formula  space group  case  method  result  expt.
tetragonal La1 O1 P1 Zn1  P4/nmm, #129  -  r2SCAN+rVV10  theoretical bandgap energy 0.9 eV  band gap 1.5 eV (approximate)
Sc3TiNi4  P4/mmm  (104) surface, no spin  r²SCAN  workfunction 3.6 eV  -